| compound | symmetry | system | theory | remark | magnetization M [μB/atom] |
|---|---|---|---|---|---|
| Pd$_3$Ni | P6$_3$/mmc, #194 | - | PBEsol+SOC | - | 0.5 |
| NiFe | - | (110) slab, approx. thickness: 9 Å, orientation: {100} (parent cubic basis), substitution: Ru for outermost Fe | WC | - | 1.3 |
| (10$\bar{1}$0) Fe$_3$Co$_2$Pt surface | P$\bar{3}$m1, #164 | 10.5-Å-thick slab | PBEsol | - | 2.1 |
| (110) MnNi$_2$Al$_3$ surface | P4/mmm, #123 | 7.9-Å-thick slab | PBEsol | - | 0.5 |
| Co2PtNi4 | Imm2 | (010) surface, 7.0 Å film | AM05 | - | 1.0 |
| (110) Ca$_2$RuRhO$_6$ surface | C2/m, #12 | 11.9-Å-thick slab | r²SCAN | doubtful | 0.0 |
| L12 MnPt3 | Pm-3m | (311) surface, 5.8 Å film | PBEsol | - | 1.1 |
| Y$_2$CrCo$_2$Al | C2/m, #12 | - | PBEsol | - | 0.3 |
| MnCoPdAu$_6$ | Cm, #8 | - | PBEsol | - | 0.7 |
| MnGe | P6/mmm | (10-10) surface, 15.9 Å film | HSE06 | - | 1.5 |
| Ni$_4$CuAg$_2$ | Cmcm, #63 | - | PBEsol | - | 0.3 |
| (110) FePt$_8$ surface | I4/mmm, #139 | 11.7-Å-thick slab | HSE06 | - | 0.8 |
| (0001) Fe$_3$Pt surface | R$\bar{3}$m, #166 | 5.2-Å-thick slab | HSE06 | - | 2.4 |
| Pd4CoCu3O8 | R-3m | - | PBEsol | - | 0.1 |
| MnAsS4 | C2/m | sheet, 2 layers | r2SCAN+rVV10 | - | 0.4 |
| (010) Fe$_6$PdNi$_5$ surface | Cmmm, #65 | 15.9-Å-thick slab | HSE12s | doubtful: the cells may be in different spin or electronic states, so their differences needn't come from the stated change | 2.0 |
| (101) Tl$_2$MnCl$_2$Br$_4$ surface | I4/mmm, #139 | 5.7-Å-thick slab | HISS | - | 0.3 |
| Pt7Ni2 | - | (11-20) film, about 7 Å thick ({211} on the underlying cubic axes), with Au for the outermost Pt | HSE06 | - | 0.4 |
| Pt$_5$Ni$_7$ | C2/m, #12 | - | HSE06 | - | 0.7 |
| (110) FeCoPt$_4$Ni$_4$ surface | P4mm, #99 | 3.8-Å-thick slab | PBEsol | - | 1.0 |
| TiAgIn | C2/m, #12 | - | HSE06 | - | 0.4 |
| Fe$_3$Pt$_2$Ni$_2$ | P$\bar{1}$, #2 | - | HSE03 | doubtful: the cells may be in different spin or electronic states, so their differences needn't come from the stated change | 1.7 |
| CoPd | - | (10$\bar{1}$0) slab, approx. thickness: 9 Å, orientation: {211} (parent cubic basis), substitution: Ir for outermost Pd | PBEsol | - | 1.0 |
| LiTiSi2O6 | C2/c | - | PBEsol | - | 0.1 |
| SrCaCoMoO$_6$ | I$\bar{4}$, #82 | - | HSE06 | - | 0.3 |
| Cu$_4$MnNiGe$_2$S$_8$ | Amm2, #38 | - | r²SCAN | - | 0.4 |
| (11$\bar{2}$0) Ir$_3$Co surface | P$\bar{6}$m2, #187 | 6.7-Å-thick slab | HSE06 | - | 0.8 |
| CrCo3 | - | (0001) film, about 8 Å thick, with Ir for the outermost Co | PBEsol+SOC | - | 0.0 |
| (110) Fe$_8$Zn surface | I4/mmm, #139 | 11.9-Å-thick slab | PBEsol | - | 2.0 |
| (101) Sc$_5$RhIn$_4$ surface | P4/mmm, #123 | 12.5-Å-thick slab | r²SCAN | doubtful | 0.0 |
| MnGeS$_4$ | C2/m, #12 | two-dimensional structure, 2-layer | HSE06 | - | 0.5 |
| (110) SrMoF$_6$ surface | Fm$\bar{3}$m, #225 | 9.2-Å-thick slab | PBEsol | - | 0.2 |